Simulation summary

We ran HSE06 ΔSCF on r²SCAN geometries on a Ga atom (with a share of the trapped electrons; neighbours O at 1.88, 1.94 and 1.97 Å; nearest metal Zn at 2.44 Å; 1.76 Å from the defect) at an O vacancy (charge 0; the missing O was bonded to 1 In, 1 Ga and 2 Zn; nearest metals Zn at 1.7 Å, Ga at 1.8 Å, Zn at 2.3 Å, In at 2.4 Å and Zn at 2.9 Å) in amorphous InGaZnO4 (cooled at 3 K/ps) (remark: not checked against measurements; a learned potential made the glass) and found that its gallium 2p core-level binding energy minus its mean value in the film without defects is -0.19 eV.